DFT results

1. hexagonal ErHg₃ (P6₃/mmc): DFT-r2SCAN (remark: 4f moments left out) total magnetic moment per atom 0.00 Bohr magnetons per atom